Computed values

Q: What does r2SCAN+rVV10 give for triclinic C<sub>9</sub>H<sub>9</sub>BrN<sub>2</sub>O<sub>4</sub> [No. 2]?
A: The C45 is -1.4 GPa, the C46 is 0.3 GPa and the C56 is -1.7 GPa.

Q: What does r²SCAN give for monoclinic Rh<sub>3</sub>SiB [No. 11]?
A: The C46 is 29.0 GPa.